Compound, Symmetry, Functional, Result
tetragonal MnPt₅Ga, "P4/mmm, no. 123", r²SCAN, site moments (Mn) 4.04 μB; site moments (Ga) -0.04 μB
tetragonal LiEu₂H₄, "I4/mmm, no. 139", r²SCAN, site moments (Eu) 6.72 μB
triclinic Na₂AgCaF₆, "P1, no. 1", r²SCAN, site moments (Ag) 0.59 μB
monoclinic Rb₂KVF₆, "C2/m, no. 12", r2SCAN+U, site moments (V) 1.54 μB
orthorhombic Fe₆NiPt₅, "Immm, no. 71", r²SCAN, site moments (Ni) 0.84 μB
BaEuZnTe3, Cmcm, r2SCAN+rVV10, site moments (Eu) 6.88 μB
trigonal Cs₃LiCd₂F₉, "P-3m1, no. 164", r²SCAN, site moments (Cd) 0.10 μB
cubic TiFeCo₂, "Fm-3m, no. 225", r²SCAN, site moments (Ti) -0.33 μB; site moments (Fe) 3.17 μB; site moments (Co) 1.68 μB
monoclinic YCoB₅O₁₀, "P2₁/c, no. 14", r2SCAN+U, site moments (Co) 2.62 μB
trigonal RbSrPuBr₆, "P-31c, no. 163", r2SCAN+rVV10, site moments (Pu) 4.80 μB
tetragonal Cs₄PaO₅, "I4, no. 79", r2SCAN+rVV10, site moments (Pa) 0.07 μB
tetragonal Nb₅Co₄P₄, "I4/m, no. 87", r²SCAN, site moments (Co) 1.22 μB
FeNi6Pd2, C2/m, r²SCAN, site moments (Fe) 3.26 μB; site moments (Pd) 0.29 μB
monoclinic Rb₃PuF₇, "Cm, no. 8", r²SCAN, site moments (Pu) 3.53 μB
trigonal Ba₃Sc₂PuO₉, "P-3m1, no. 164", r²SCAN, site moments (Pu) 2.03 μB
hexagonal La₁₅FeGe₉, "P6₃mc, no. 186", r²SCAN, site moments (Fe) 0.06 μB